Computed values

bare W(110) versus amorphous Si₃N₄ with 4.3 NH₂ and 4.3 NH per nm², initial uptake of MoCl5 after the inhibitor thiophene (100 Pa; a full layer wherever it stays), precursor pressure of 10 Pa by transition-state theory on rev-vdW-DF2//r2SCAN+rVV10 (no better than guessing on published processes) (remark: this method missed its lab check on sticking probabilities; first steps on ideal surfaces, not a film's selectivity; one patch of a glass that a learned potential made; the limits are for a further step that takes 1 s or no time; the slab has a lower form; this approach missed its lab check on selectivity; uptake on Si3N4 may be too high; uptake on W(110) is rough) => lower limit of the common logarithm of the W(110)-to-Si₃N₄ uptake-rate ratio at 250 °C -3.3, lower limit of the common logarithm of the W(110)-to-Si₃N₄ uptake-rate ratio at 400 °C -6.0, lower limit of the common logarithm of the W(110)-to-Si₃N₄ uptake-rate ratio at 550 °C -8.2, upper limit of the common logarithm of the uptake rate on W(110) divided by that on Si₃N₄, 250 °C 0.0, upper limit of the common logarithm of the uptake rate on W(110) divided by that on Si₃N₄, 400 °C 0.5, upper limit of the common logarithm of the uptake rate on W(110) divided by that on Si₃N₄, 550 °C 1.4